Computed values

Zr5Al2Ge3 in R-3m by DFT-r2SCAN => D_calc 5.644 g/cm^3, average nearest-neighbor distance 2.732 angstrom, unit-cell parameter a 3.748 angstrom, cell length c 52.81 angstrom, average Ge-site bond length (6 nearest neighbors) 2.687 angstrom
NbSnPtS6 in P3m1, [1-100]–[11-20] shear strain: +3.38% by r2SCAN+rVV10 => electronic density of states near the Fermi level (within about 0.2 eV) 0.255 states/eV per atom, E(ε) − E(0) 4.438 meV atom⁻¹, τ_shear 2.058 GPa
Au2GeSe3 in Cmc2_1 by DFT-PBEsol => volume 25 Å³ per atom
CuAgNiSn2 in P3m1 by DFT-PBEsol => formation energy -0.1 eV/atom
Fe3GaN in Cmcm by DFT-HSE06 (remark: doubtful) => volume 12 Å³ per atom
SrMoPO2 in P4/mmm, at 4 GPa by DFT-PBEsol => electronic density of states near the Fermi level (within about 0.2 eV) 0.307 states/eV per atom
ordered SnS1.5Se0.5 in Pm by rev-vdW-DF2 => energy per atom referenced to the P-1 atomic arrangement 1.919 meV atom⁻¹
Y2ScTiO6 in R-3 by LDA+U => highest spin magnetic moment among all atomic sites 0.760 μ_B